Calculated properties

r2SCAN-D4//ωB97X-D3(BJ) run on the gas-phase dissociative ionization e⁻ + HfCl3(hmds) → HfCl2(hmds) + Cl⁺ + 2 e⁻, hmds: bis(trimethylsilyl)amido (remark: not checked against measurements) finished: thermochemical threshold at 0 K = 18.25 eV
CCSD(T)//ωB97X-D3(BJ) run on gas-phase reaction SiBr4 + PH3 → PH2SiBr3 + HBr finished: H(products) − H(reactants) at 298 K = 54.3 kJ/mol
ωB97M-V//r2SCAN+rVV10 run on CdF2(111) facet, reaction Cd* + 2 F* + H(Me2amd)(g) → Cd vacancy + CdF(Me2amd)(g) + HF(g) (Me2amd = N,N'-dimethylacetamidinate) at a top Cd atom (originally bonded to 7 F), 1.50 nm² supercell (remark: r2SCAN+rVV10 missed its lab check on which materials etch) finished: ΔE_rxn per atom removed (overall reaction) = 4.57 eV
rev-vdW-DF2 run on clean Ir(111) single-crystal surface, ordered monolayer of the carboxylic acid C7HF5O2 (R-COOH → RCOO* + ½ H2, R = pentafluorophenyl), packing density 3.14 molecules/nm², 2 per supercell (remark: not checked against measurements) finished: Φ_bare = 5.79 eV